First-principles data

* TaTe2(20-1) on RbErS2(10-14): r2SCAN+rVV10 with HSE06 band edges (remark: this method failed a lab check: a barrier's change between two metals on one substrate; 4f levels left out) electron barrier 2.43 eV, hole barrier 0.74 eV
* Bi on the shared Ge/Si sublattice at the interface of NiSi0.5Ge0.5(010) with Si0.5Ge0.5(001), 1.62×10¹⁴/cm²: r2SCAN (remark: the reference site may not be converged; an idealized interface; this method failed its lab check) segregation energy (from the interior of Si0.5Ge0.5) -0.96 eV, segregation energy (from the interior of NiSi0.5Ge0.5) -1.02 eV, partition energy (inside NiSi0.5Ge0.5 less inside Si0.5Ge0.5) 0.06 eV
* Co on AlGaAs2(001): r2SCAN with HSE06 band edges (remark: this method failed a lab check: a barrier's change between two contacts on one III–V crystal; this method failed a lab check: a barrier's change between two nitrides or other such compounds on Si or Ge) electron barrier 1.06 eV, hole barrier 0.68 eV
* Ti5Te4(110)/Gd2O3(110) junction: r2SCAN+rVV10 (remark: this method failed a lab check: work of separation) work of separation 1.09 J/m²
* RbF(100)/cubic LaAlO3(110) junction: r2SCAN+rVV10 with HSE06 band edges valence offset (film less substrate) -2.32 eV, conduction offset (film less substrate) 0.56 eV
* Sb(0001) on TaN(11−20) (ε-TaN structure): r2SCAN+rVV10 work of separation 0.42 J/m², work of adhesion (at most twice the metal's surface energy) 0.42 J/m², contact angle 66 degrees, spacing 2.90 Å
* Ge_Si substitutional impurity at the CoSi2(110)∥Si(110) interface, 1.59×10¹⁴/cm²: HSE06 (remark: the contact is strongly strained; an idealized interface; the same calculation in r2SCAN failed its lab check) segregation energy (from the interior of Si) -0.01 eV, segregation energy (from the interior of CoSi2) -0.61 eV, partition energy (inside CoSi2 less inside Si) 0.60 eV
* WSi2/diamond(111) stack: r2SCAN with HSE06 band edges (remark: this method failed its lab check) electron barrier 4.31 eV, hole barrier 0.99 eV
* V2B3/ZnSe(110) stack: r2SCAN with HSE06 band edges (remark: this method failed its lab check) electron barrier 0.91 eV, hole barrier 1.38 eV
* I-42d CuAlS2(110) on P21/m HfS3(001): r2SCAN+rVV10 with HSE06 band edges valence offset (film less substrate) 0.96 eV, conduction offset (film less substrate) 2.16 eV
* K2SiF6(111)/InSe(0001) (P6_3/mmc) junction: r2SCAN+rVV10 work of separation 0.18 J/m², shortest distance across 3.25 Å, interface dipole -0.33 eV
* Ni2Si(001) on Gd3Ga5O12(110): r2SCAN+rVV10 with HSE06 band edges (remark: this method failed a lab check: a barrier's change between two metals on one substrate; 4f levels left out) electron barrier 1.47 eV, hole barrier 3.73 eV